We ran PBEsol on Co2HfSn [P42/mmc, tetragonal] and found that its average DOS within approximately ±0.4 eV of the Fermi level is 0.781 states/eV per atom, its spin polarisation near the Fermi level is -15.03 %, its maximum spin magnetic moment on a single atom is 0.635 μ_B, its magnetocrystalline anisotropy energy (positive for an easy axis) is -0.053 meV atom⁻¹, its magnetocrystalline anisotropy energy per unit volume (positive values favor an easy axis) is -0.572 MJ/m³ and its M_orb for the most magnetic atomic species is 0.045 μ_B.

When Ni3Pd3Pt2 [R3m, rhombohedral] (spins ferromagnetic) is calculated with rMS-RPBEl, the average DOS within approximately ±0.4 eV of the Fermi level is 0.838 states/eV per atom, the spin polarisation near the Fermi level is -29.10 % and the maximum spin magnetic moment on a single atom is 1.016 μ_B.